Computed values

* a-Al₂O₃ functionalized with OH at 7.2 groups/nm², surface Al atom (bonded to 4 O, and to O of the adsorbate; 2.4 Å below the adsorbate-free surface's top heavy atom) beside reacted atomic O (turned into HO2 (with OH from the slab, on Al)), adsorption density 0.90 nm⁻²: r2SCAN+rVV10 (remark: one small patch, and a learned potential made the glass; the surface is metastable, as it has a lower form; other products may be lower) minimum Al–O bond length 1.86 Å, longest Al-O bond distance 1.95 Å, r(Al_surf–O_ads) 1.83 Å
* hydroxylated α-cristobalite SiO₂(101) (single silanols, 4.9 OH/nm²), Al atom (in C3H8AlO2; bonded to 2 O, and to 2 O of the surface) of the adsorbed product of the step O-AlMe(OiPr)* + H2O → O-Al(OH)(OiPr)* + CH4 (earlier: AlMe2(OiPr) monomer binds at O-H and loses Me as CH4), adsorption density 0.61 nm⁻²: r2SCAN+rVV10 (remark: the product may have lower forms) minimum Al–O bond length 1.70 Å, longest Al-O bond distance 1.73 Å, closest Al–O contact distance to the surface 1.72 Å, longest Al–O(surf) bond length 1.94 Å, height above the topmost non-hydrogen atom of the adsorbate-free surface 0.8 Å